First-principles data

| crystal | theory | remark | activation barrier relative to the adsorbed reactant [eV] |
|---|---|---|---|
| the reaction RuH(PF3)2* → RuH(PF3)* + PF3* on Ru(0001) | optB88-vdW//rev-vdW-DF2 | the same calculation in rev-vdW-DF2 missed its lab check; a bond is so stretched that an adsorbate may be little more than its pieces; a ligand is bound by another atom than usual; the top lies below the separated reactants or products | -0.01 |
| C2H5(ads) → CH3CH(ads) + H(ads) on the Mo(321) surface | r2SCAN+rVV10//rev-vdW-DF2 | the same calculation in rev-vdW-DF2 missed its lab check | 0.84 |